With r²SCAN+rVV10, we obtain for the reaction O-H* + Zr(NMe2)4 → O-Zr(NMe2)3* + HNMe2 (with further changes of bonds; Zr(NMe2)4 = tetrakis(dimethylamido)zirconium) on TiN(111) ending in a complete oxygen layer at the would-be nitrogen sites, with every third O atom bonded to H (supercell area of 0.93 nm²) (remark: other bonds change too) a d(Zr–O) of the new bond in the product of 2.16 Å.